When YTaOs4 [F-43m, no. 216] is calculated with DFT (PBE), the calculated E_g is 0.00 eV.

We ran r2SCAN+rVV10 on Rb3CuAu2S3 [P21/m, no. 11] and found that its B_0 is 15 GPa.

We ran r2SCAN+U on Sr5La2V2O11 [I4/mmm, no. 139] and found that its net magnetization is 0.00 μ_B/atom.

When AgSbI6 [P-31c, no. 163] is calculated with r2SCAN+rVV10, the heat of formation is -0.14 eV per atom.

We ran PBEsol+DMFT at 600 K, paramagnetic on CuO [I4/mmm, no. 139] (double counting: following, kelvin: 600) and found that its DMFT bandgap E_g in the PM phase is 1.5 eV, its largest screened local moment along one axis from paramagnetic DMFT is 0.8 Bohr magnetons and its maximum DMFT instantaneous local moment √⟨m_z²⟩ is 0.93 Bohr magnetons.

When CeCu2Si2 [I4/mmm, no. 139] (spin polarisation off) is calculated with DFT (r2SCAN), the shear modulus G is 79 GPa and the Young's modulus is 195 GPa.

When KH2PO4 [Fdd2, no. 43] is calculated with r2SCAN+rVV10, the theoretical density is 2.41 g/cm3, the formation energy ΔE_cp relative to the most competing phases is -25 meV per atom and the cohesion energy is 4.57 eV per atom. Measurements on KH2PO4 (tetragonal, I-42d) find a density of 2.338 g/cm³ (specific gravity).

When RbCuF3 [C2/c, no. 15] is calculated with DFT (r2SCAN), the calculated E_g is 1.74 eV.

We ran DFT (PBEsol) on MoTc4N3 [P-6m2, no. 187] and found that its theoretical density is 10.25 g/cm3 and its electronic density of states at the Fermi level N(E_F) is 0.59 per eV per atom.

We ran DFT (r2SCAN) on Nb2ZnSi [I4/mcm, no. 140] and found that its theoretical density is 7.34 g/cm3, its formation energy ΔE_cp relative to the most competing phases is 262 meV per atom, its cohesion energy is 5.05 eV per atom and its electronic density of states at the Fermi level N(E_F) is 0.68 per eV per atom.

We ran DFT (r2SCAN) on anyuiite (AuPb2) and found that its energy span of the middle 80% of the occupied gold d-projected density of states is 2.44 eV.

When Y2Ir2In [Cmmm, no. 65] is calculated with DFT (r2SCAN), the net magnetization is 0.00 μ_B/atom.

When Sr3EuN2Cl2 [Cm, no. 8] is calculated with DFT (r2SCAN), the net magnetization is 0.88 μ_B/atom.

We ran DFT (PBE) on Mg5Be3B12 [P2/m, no. 10] and found that its V/N is 9.1 A^3/atom.

When NdSn3Sb5 [P3m1, no. 156] is calculated with DFT (PBEsol), the theoretical density is 6.87 g/cm3 and the electronic density of states at the Fermi level N(E_F) is 0.14 per eV per atom.

When HgCmF5 [P63/mmc, no. 194] is calculated with DFT (r2SCAN), the B_0 is 113 GPa.